First-principles data

The etch step (*Si)2SiF2 + HF(g) + HF(g) → (*Si)SiF3 + *SiH + HF(g) (HF breaking the Si-Si back bond, with a second HF as the proton's relay; once the site has reacted with 1 HF) on mono-H-terminated Si(111), one H per top-layer Si (periodic surface cell, 1.15 nm² in area) was studied in ωB97M-V//r2SCAN+rVV10 (remark: not checked against measurements), where its coadsorption energy of the two molecules before reaction (negative = bound) equals -0.67 eV, its ΔE (separated reactants → separated products) equals -1.30 eV, its reaction energy to the adsorbed products, referenced to the separated reactants, excluding desorption equals -1.53 eV and its E_des(product) equals 0.23 eV. The etch step (*O)SiF3 + HF(g) + H2O(g) → *OH + H2O(g) + SiF4(g) (HF breaking the last Si-O back bond, with H2O as the proton's relay; once the site has reacted with 1 HF) on amorphous SiO2 surface bearing 4.1 OH per square nanometre (four-coordinate silicon site, initial bond distances 1.56, 1.57 and 1.57 Å to fluorine and 1.59 Å to oxygen, 1.45 nm² cell) was studied in rev-vdW-DF2//r2SCAN+rVV10 (remark: not checked against measurements; one patch of a glass that a learned potential made; one site of one small amorphous model; the surface is metastable, as it has a lower form), where its coadsorption energy of the two molecules before reaction (negative = bound) equals -1.28 eV, its ΔE (separated reactants → separated products) equals -0.19 eV, its reaction energy to the adsorbed products, referenced to the separated reactants, excluding desorption equals -0.96 eV and its total desorption energy of both gaseous products equals 0.77 eV. The etch step (*Si)Si(OH)3 + H2O(g) + H2O(g) → *SiH + H2O(g) + Si(OH)4(g) (H2O breaking the last Si-Si back bond, with a second H2O as the proton's relay; once the site has reacted with 2 H2O) on H-terminated Si0.5Ge0.5(100)-(2×1) with one H per dimer atom (initial-state bond distances at the Si site: 1.63, 1.64 and 1.65 Å to O, 2.36 Å to another Si, with the 2.36 Å bond breaking, surface cell of 1.22 nm²) was studied in rev-vdW-DF2//r2SCAN+rVV10 (remark: not checked against measurements; one random arrangement of the alloy), where its coadsorption energy E_coads of both reactant molecules (negative = bound) equals -0.98 eV. The etch step (*N)2SiF2 + HF(g) + H2O(g) → (*N)SiF3 + *NH + H2O(g) (HF breaking the Si-N back bond, with H2O as the proton's relay; once the site has reacted with 1 HF) on non-crystalline Si3N4 with areal densities of 4.3 fluorine atoms/nm² and 4.3 NH groups/nm² (Si site, starting coordination 2 F (1.58, 1.58 Å) + 2 N (1.72, 1.74 Å), rupture of the 1.72 Å bond, lateral cell area 1.16 nm²) was studied in RPBE//r2SCAN+rVV10 (remark: not checked against measurements; one patch of a glass that a learned potential made; one site of one small amorphous model; the surface is metastable, as it has a lower form), where its coadsorption energy E_coads of both reactant molecules (negative = bound) equals -0.51 eV and its reaction energy from separated reactants to separated products at the most favorable site found equals -1.19 eV.